DFT results

With r²SCAN+rVV10, we obtain for rhombohedral In3 Se8 Y3 Zr1 (R-3m, no. 166) a second-order elastic constant C11 of 78.9 GPa, a second-order elastic constant C12 of 18.9 GPa, a second-order elastic constant C13 of 19.0 GPa, a second-order elastic constant C33 of 61.6 GPa, a second-order elastic constant C44 of 23.7 GPa and a second-order elastic constant C14 of -8.3 GPa.
With r²SCAN, we obtain for triclinic B2 Ge2 O5 (P1, no. 1) a second-order elastic constant C24 of -4.0 GPa, a second-order elastic constant C25 of 1.2 GPa, a second-order elastic constant C26 of -6.7 GPa, a second-order elastic constant C34 of 15.4 GPa, a second-order elastic constant C35 of 13.7 GPa and a second-order elastic constant C36 of -0.5 GPa.
With r²SCAN, we obtain for monoclinic ordered CaSn0.5Ge0.5 (P21/m, no. 11) a second-order elastic constant C46 of 4.4 GPa.
With r²SCAN, we obtain for tetragonal Ag1 Sn2 Y1 (P4/mmm, no. 123) a second-order elastic constant C11 of 92.6 GPa, a second-order elastic constant C12 of 65.0 GPa, a second-order elastic constant C13 of 49.4 GPa, a second-order elastic constant C33 of 119 GPa, a second-order elastic constant C44 of 26.3 GPa and a second-order elastic constant C66 of 33.2 GPa.